DFT results

LAK on r2SCAN geometries gives an In atom (neighbours O at 2.08, 2.12, 2.16, 2.17, 2.27 and 2.58 Å; nearest metal Ga at 2.99 Å; 4.58 Å from the defect) at an O vacancy holding one H (charge 0; as H on metal; the missing O was bonded to 1 In, 1 Ga and 1 Zn; nearest metals Zn at 1.8 Å, In at 2.4 Å, Ga at 2.8 Å, In at 3.2 Å and Zn at 3.4 Å) in low-density a-InGaZnO4 (ρ = 5.53 g/cm³) (remark: a learned potential made the glass; it may ionize in a larger cell; this form is never the stable one in HSE06) a l = 0 component of the spin population in the atom's PAW augmentation sphere of 0.002 electrons, an α minus β p-electron population in the atom's PAW sphere of 0.000 electrons and an atomic d spin population ρ_d within the PAW radius of 0.000 electrons.
LAK on r2SCAN geometries gives a Ga atom (neighbours O at 1.81, 1.81 and 1.86 Å; nearest metal Ga at 2.72 Å; 1.59 Å from the defect) at an O vacancy (charge +1; the missing O was bonded to 3 Ga; nearest metals Ga at 1.6 Å, Ga at 1.7 Å, Ga at 2.6 Å, Ga at 3.3 Å and Ga at 3.4 Å) in amorphous gallium-zinc oxide (5:1 Ga:Zn) (remark: a learned potential made the glass; the structure isn't a minimum in HSE06; this form is never the stable one in HSE06) a l = 0 component of the spin population in the atom's PAW augmentation sphere of 0.039 electrons, an α minus β p-electron population in the atom's PAW sphere of 0.082 electrons and an atomic d spin population ρ_d within the PAW radius of 0.015 electrons.
LAK on r2SCAN geometries gives an In atom (neighbours O at 2.13, 2.13, 2.14, 2.23, 2.24 and 2.35 Å; nearest metal Zn at 2.98 Å; 3.66 Å from the defect) at interstitial H (charge 0; as H on metal; nearest metals Zn at 1.7 Å, Zn at 1.8 Å, In at 2.8 Å, Zn at 2.9 Å and Zn at 3.3 Å) in amorphous indium-zinc oxide (1:2 In:Zn) (remark: a learned potential made the glass; the structure isn't a minimum in HSE06; this form is never the stable one in HSE06) a l = 0 component of the spin population in the atom's PAW augmentation sphere of -0.003 electrons, an α minus β p-electron population in the atom's PAW sphere of -0.002 electrons and an atomic d spin population ρ_d within the PAW radius of 0.001 electrons.
r2SCAN gives a Ga atom (neighbours O at 1.81, 1.86 and 1.87 Å; H at 1.69 Å; nearest metal Ga at 2.84 Å; 1.69 Å from the defect) at an O vacancy holding one H (charge 0; as H on metal; the missing O was bonded to 2 Ga and 1 Zn; nearest metals Ga at 1.7 Å, Ga at 1.8 Å, Zn at 2.0 Å, Ga at 3.5 Å and Zn at 3.6 Å) in amorphous In-Ga-Zn oxide (In:Ga:Zn = 1:3:2) (remark: a learned potential made the glass; this form is never the stable one in HSE06) a l = 0 component of the spin population in the atom's PAW augmentation sphere of -0.005 electrons, an α minus β p-electron population in the atom's PAW sphere of 0.005 electrons and an atomic d spin population ρ_d within the PAW radius of 0.017 electrons.
LAK on r2SCAN geometries gives an H atom (neighbours Ga at 1.66 Å (which has 3 O), Zn at 1.70 Å (3 O); nearest O at 2.67 and 2.81 Å) at an O vacancy holding one H (charge 0; as H on metal; the missing O was bonded to 1 Ga and 2 Zn; nearest metals Ga at 1.8 Å, Zn at 2.1 Å, Zn at 2.7 Å, Zn at 2.8 Å and Zn at 3.7 Å) in amorphous 1:1:2 indium-gallium-zinc oxide (remark: a learned potential made the glass; it may ionize in a larger cell; this form is never the stable one in HSE06) a l = 0 component of the spin population in the atom's PAW augmentation sphere of 0.004 electrons.
LAK on r2SCAN geometries predicts that a Ga atom (neighbours O at 1.84, 1.86, 1.88 and 1.91 Å; nearest metal Ga at 3.17 Å; 4.32 Å from the defect) at an O vacancy (charge +1; the missing O was bonded to 2 In and 1 Ga; nearest metals In at 1.9 Å, In at 2.0 Å, Ga at 2.3 Å, Ga at 3.6 Å and Ga at 3.6 Å) in amorphous indium-gallium oxide (1:1 In:Ga) (remark: a learned potential made the glass; this form is never the stable one in HSE06) has a l = 0 component of the spin population in the atom's PAW augmentation sphere of 0.005 electrons, an α minus β p-electron population in the atom's PAW sphere of 0.005 electrons and an atomic d spin population ρ_d within the PAW radius of 0.001 electrons.
HSE06 on r2SCAN geometries predicts that an In atom (neighbours O at 2.08, 2.09, 2.09 and 2.11 Å; nearest metal Zn at 2.99 Å; 2.49 Å from the defect) at an O vacancy (charge +1; the missing O was bonded to 1 In and 4 Zn; nearest metals Zn at 2.0 Å, Zn at 2.0 Å, Zn at 2.0 Å, In at 2.5 Å and Zn at 2.7 Å) in amorphous indium-zinc oxide (1:5 In:Zn) (remark: a learned potential made the glass; it may ionize in a larger cell; this form is never the stable one in HSE06) has a l = 0 component of the spin population in the atom's PAW augmentation sphere of 0.004 electrons, an α minus β p-electron population in the atom's PAW sphere of 0.003 electrons and an atomic d spin population ρ_d within the PAW radius of 0.003 electrons.
LAK on r2SCAN geometries predicts that an H atom (neighbours Zn at 1.71 Å (which has 3 O), Zn at 1.85 Å (3 O), Zn at 1.96 Å (4 O); nearest O at 2.57 and 2.59 Å; H at 1.96 Å) at an O vacancy holding two H (charge +1; as two H on metals; the missing O was bonded to 4 Zn; nearest metals Zn at 1.8 Å, Zn at 1.9 Å, Zn at 1.9 Å, Zn at 2.1 Å and Ga at 3.5 Å) in amorphous In-Ga-Zn oxide (In:Ga:Zn = 5:1:6) (remark: a learned potential made the glass; the structure isn't a minimum in HSE06; this form is never the stable one in HSE06) has a l = 0 component of the spin population in the atom's PAW augmentation sphere of 0.101 electrons.
r2SCAN gives a Zn atom (neighbours O at 1.91, 1.94, 1.96 and 2.04 Å; nearest metal Zn at 3.13 Å; 2.82 Å from the defect) at an O vacancy holding two H (charge +1; as two H on metals; the missing O was bonded to 2 Ga and 1 Zn; nearest metals Ga at 1.7 Å, Zn at 1.8 Å, Ga at 2.9 Å, Zn at 3.5 Å and Zn at 3.5 Å) in amorphous gallium-zinc oxide (1:5 Ga:Zn) (remark: a learned potential made the glass; this form is never the stable one in HSE06) a l = 0 component of the spin population in the atom's PAW augmentation sphere of -0.001 electrons, an α minus β p-electron population in the atom's PAW sphere of -0.001 electrons and an atomic d spin population ρ_d within the PAW radius of 0.001 electrons.
HSE06 on r2SCAN geometries gives an O atom (neighbours Ga at 1.92 Å (which has 4 O), Ga at 1.94 Å (4 O), In at 2.34 Å (5 O), In at 2.39 Å (6 O); 3.1 Å from the defect) at an O vacancy (charge +1; the missing O was bonded to 1 In, 1 Ga and 1 Zn; nearest metals Ga at 2.0 Å, Zn at 2.0 Å, In at 2.9 Å, Ga at 3.1 Å and Ga at 3.2 Å) in amorphous 1:2:1 indium-gallium-zinc oxide (remark: a learned potential made the glass; this form is never the stable one in HSE06) a l = 0 component of the spin population in the atom's PAW augmentation sphere of 0.003 electrons and an α minus β p-electron population in the atom's PAW sphere of 0.043 electrons.
r2SCAN gives a Zn atom (neighbours O at 1.98, 2.00, 2.03 and 2.10 Å; nearest metal Ga at 3.19 Å; 2.49 Å from the defect) at interstitial H (charge 0; as H on metal; nearest metals Zn at 1.7 Å, In at 2.3 Å, Zn at 2.5 Å, Ga at 2.6 Å and Ga at 3.2 Å) in amorphous 1:3:6 indium-gallium-zinc oxide (remark: a learned potential made the glass; the structure isn't a minimum in HSE06; this form is never the stable one in HSE06) a l = 0 component of the spin population in the atom's PAW augmentation sphere of -0.002 electrons, an α minus β p-electron population in the atom's PAW sphere of -0.002 electrons and an atomic d spin population ρ_d within the PAW radius of 0.002 electrons.
LAK on r2SCAN geometries gives an In atom (neighbours O at 2.07, 2.08 and 2.09 Å; nearest metal In at 3.20 Å; 1.69 Å from the defect) with the most spin in its sphere at an O vacancy (charge +1; the missing O was bonded to 3 In; nearest metals In at 1.7 Å, In at 2.1 Å, In at 2.7 Å, In at 3.0 Å and In at 3.5 Å) in amorphous 10:1:1 indium-gallium-zinc oxide (remark: a learned potential made the glass; the structure isn't a minimum in HSE06; this form is never the stable one in HSE06) a l = 0 component of the spin population in the atom's PAW augmentation sphere of 0.102 electrons, an α minus β p-electron population in the atom's PAW sphere of 0.096 electrons and an atomic d spin population ρ_d within the PAW radius of 0.001 electrons.
LAK on r2SCAN geometries gives a Ga atom (neighbours O at 1.80, 1.86 and 1.89 Å; nearest metal Ga at 2.92 Å; 1.84 Å from the defect) with the most spin in its sphere at an O vacancy (charge +1; the missing O was bonded to 1 In and 3 Ga; nearest metals Ga at 1.8 Å, Ga at 1.8 Å, Ga at 2.3 Å, In at 2.8 Å and Ga at 3.1 Å) in amorphous indium-gallium oxide (1:2 In:Ga) (remark: a learned potential made the glass; this form is never the stable one in HSE06) a l = 0 component of the spin population in the atom's PAW augmentation sphere of 0.112 electrons, an α minus β p-electron population in the atom's PAW sphere of 0.112 electrons and an atomic d spin population ρ_d within the PAW radius of 0.006 electrons.
HSE06 on r2SCAN geometries gives a Zn atom (neighbours O at 1.95, 1.97, 1.97 and 1.98 Å; nearest metal Zn at 2.85 Å; 3.56 Å from the defect) at interstitial H (charge 0; as H on metal; nearest metals Zn at 1.7 Å, Zn at 1.9 Å, Ga at 2.9 Å, Zn at 3.6 Å and Ga at 3.7 Å) in amorphous gallium-zinc oxide (1:2 Ga:Zn) (remark: a learned potential made the glass; the structure isn't a minimum in HSE06; this form is never the stable one in HSE06) a l = 0 component of the spin population in the atom's PAW augmentation sphere of -0.001 electrons, an α minus β p-electron population in the atom's PAW sphere of -0.001 electrons and an atomic d spin population ρ_d within the PAW radius of 0.001 electrons.
LAK on r2SCAN geometries gives an H atom (neighbours Ga at 1.68 Å (which has 4 O), Ga at 2.00 Å (4 O); nearest O at 2.48 and 2.52 Å) at an O vacancy holding one H (charge 0; as H on metal; the missing O was bonded to 3 Ga; nearest metals Ga at 1.8 Å, Ga at 2.0 Å, Ga at 2.6 Å, Ga at 2.7 Å and Ga at 3.0 Å) in Ga2O3 in the amorphous phase (remark: a learned potential made the glass; it may ionize in a larger cell; this form is never the stable one in HSE06) a l = 0 component of the spin population in the atom's PAW augmentation sphere of 0.003 electrons.
HSE06 on r2SCAN geometries predicts that an O atom (neighbours Ga at 1.82 Å (which has 3 O), Ga at 1.99 Å (5 O), In at 2.18 Å (5 O); 5.64 Å from the defect) at an O vacancy holding one H (charge 0; as H on metal; the missing O was bonded to 1 In, 1 Ga and 2 Zn; nearest metals Zn at 1.7 Å, Zn at 1.9 Å, Ga at 2.2 Å, In at 2.4 Å and Ga at 3.5 Å) in amorphous 1:4:1 indium-gallium-zinc oxide (remark: a learned potential made the glass; this form is never the stable one in HSE06) has a l = 0 component of the spin population in the atom's PAW augmentation sphere of 0.006 electrons and an α minus β p-electron population in the atom's PAW sphere of 0.083 electrons.